First-principles data

Compound, Symmetry, System, Functional, Remark, Result, measured
NbMo, Cmmm, "(010) surface, 18.4 Å film", AM05, -, computed band gap 0.00 eV, -
tetragonal LaPd2Sb2, P4/nmm, "(100) face, 9.3 Å thick film", LDA, doubtful: it includes the strain energy of another functional's geometry, E_surf 0.99 J/m², -
In3P2Sb, I-4m2, "(100) surface, 8.8 Å film", HSEsol, -, E_vac − E_CBM 3.94 eV, -
InGa2N3, P3m1, "Fe substituting for Ga (site 2 of 2), 1 in 8", r²SCAN, -, computed maximum gap around the Fermi energy 0.677 eV; computed E_LUMO − E_HOMO 0.677 eV, -
orthorhombic FeNiB, Fmmm, -, LDA, -, magnetic moment 0.63 μB per atom, -
ordered CrBr2.5Cl0.5, -, two-dimensional (2D) nanosheet, PW91, -, formation enthalpy -1.04 eV per atom, -
MgVAs2, P63/mmc, "Ag substituting for Mg, 1 in 8", GGA-PBE, -, energy of substitution 1.68 eV, -
t-HfO2, -, "(100) face, 9.0 Å thick film", GLLB-SC, -, computed smallest direct gap 6.215 eV, bulk HfO2 (phase not stated): smallest direct gap = 5.9 eV